DFT results

## monoclinic HfO2 (space group P21/c), Al on Hf's site next to interstitial Cu, charge +3, spin 1/2, about C1 symmetry, nucleus: Cu with 5 O at 1.80 to 2.36 Å, 1 Al at 2.53 Å and 1 Hf at 2.68 Å, part of the defect, 3.24 Å from the atom with the most spin
PBEsol on HSE06 geometries results
remark: transition-metal guests' couplings missed their lab check
copper-63 isotropic hyperfine parameter: -3.09 MHz
axial hyperfine parameter b of copper-63 (A∥ = a<sub>iso</sub> + 2b): -3.13 MHz

## quartz (silicon(IV) oxide) (space group P3<sub>2</sub>21), complex formed by a Zr atom occupying a Si lattice site and a Cu interstitial (Zr<sub>Si</sub>–Cu<sub>i</sub>), charge +2, spin 1/2, about C1 symmetry, nucleus: Cu with 4 O at 1.88 to 2.28 Å, part of the defect and with the most spin
DD-PBE0 on HSE06 geometries results
remark: transition-metal guests' couplings missed their lab check; much of the isotropic part may be the PAW potential's error; the orbital term is left out, and may be large
copper-63 isotropic hyperfine parameter: -51.2 MHz

## zinc-blende BN, Cu on the B site, charge +1, spin 3/2, about Td symmetry, nucleus: Cu with 4 N at 1.80 Å, part of the defect and with the most spin
PBEsol on HSE06 geometries results
remark: transition-metal guests' couplings missed their lab check; much of the isotropic part may be the PAW potential's error; the orbital term is left out, and may be large
copper-63 isotropic hyperfine parameter: -103 MHz